Computed values

compound & functional & result \\
\hline
hexagonal Ta$_2$AlC(0001) deposited on orthorhombic NiSi(001) & r2SCAN+rVV10 & W$_{sep}$ 4.38 J/m^2; minimum distance across the interface d$_{min}$ 2.51 Å; interfacial contact potential 0.480 eV \\
AlGaAs (50% Al)/AlGaAs (25% Al) heterojunction grown on GaAs(001) & HSE06 + spin-orbit coupling & conduction band offset of Al$_{0.25}$Ga$_{0.75}$As with respect to Al$_{0.5}$Ga$_{0.5}$As -0.189 eV; valence band offset of Al$_{0.5}$Ga$_{0.5}$As with respect to Al$_{0.25}$Ga$_{0.75}$As -0.144 eV; calculated E$_g$(Al$_{0.5}$Ga$_{0.5}$As) 1.96 eV; calculated E$_g$(Al$_{0.25}$Ga$_{0.75}$As) 1.62 eV \\
P63cm YInO3(10-10) on F-43m YNiBi(100) & r2SCAN+rVV10 & W$_{sep}$ 2.01 J/m^2; minimum distance across the interface d$_{min}$ 1.91 Å; interfacial dipole energy -0.747 eV \\
orthorhombic perovskite-structured LaInO$_3$(100) covered by Ru(0001) & r2SCAN+rVV10 with HSE06 band edges & electron Schottky barrier 1.48 eV \\